[RPBE//rev-vdW-DF2] the reaction CCCHCHCCC* → CCHCHCC* + C2* on Ru(0001) (remark: the barrier may be too low, as DFT didn't follow the whole path): activation energy from the adsorbed reactant = 1.05 eV